Simulation summary

bare Ru(0001), band of the Ru-C stretch of C bonded to O and Ru (one mode per cell) at the reacting site after the step W(CO)6 → W(CO)5* + CO*, 1.0 nm² cell
functional: DFT-PBEsol
remark: such values missed their lab check in r2SCAN+rVV10; the product may have lower forms
ω_harm: 491 1/cm

hexagonal La2O3 in P-3m1, N on O's site next to N on O's site, charge -1, spin 1/2, on the O site with 6 La at a mean 2.73 Å and the O site with 4 La at a mean 2.39 Å, about Cs symmetry, nucleus: La with 6 O at 2.37 to 2.80 Å and 1 N at 2.74 Å, 2.74 Å from the atom with the most spin
functional: hybrid DFT (HSE06)
remark: this charge is never the stable one
N↑ − N↓ in the atom's Voronoi cell: -0.005 electrons
integrated p spin density inside the atomic PAW sphere: -0.001 electrons
d-projected spin magnetization within the atom's PAW sphere: -0.003 electrons
f-orbital spin population in the atom's PAW sphere: -0.001 electrons

monoclinic ZrO2 in No. 14, defect pair of N incorporated on the O sublattice and N incorporated on the O sublattice, charge +1, spin 1/2, on the O site with 3 Zr at a mean 2.09 Å and the O site with 3 Zr at a mean 2.09 Å, about C1 symmetry, nucleus: O with 3 Zr at 2.06 to 2.12 Å, 2.74 Å from the atom with the most spin
functional: DD-PBE0 on HSE06 geometries
¹⁷O isotropic hyperfine coupling constant: -6.03 MHz
uniaxial hyperfine constant b of the oxygen-17 nucleus (A∥ = a + 2b): -3.06 MHz
¹⁷O quadrupole coupling constant: -0.82 MHz
N↑ − N↓ in the atom's Voronoi cell: 0.018 electrons

second intermediate of Zr-O bond breaking in the aqueous etching of ZrO2 by HF (modeled with the Zr(OH)3-OZr(OH)3 cluster), no further explicit waters, etchant at 1 mol/L, a path on which the metal first binds the new group; at this point: with the bond whole and a new group other than water on the metal
functional: ωB97M-V/SMD//B3LYP-D4
Wiberg bond index of the Zr–O bond to the leaving group: 0.35
q_IAO(central Zr): 1.82 e
charge of the departing O atom in the intrinsic atomic orbital basis: -0.81 e
WBI of the newly formed Zr–F bond: 0.66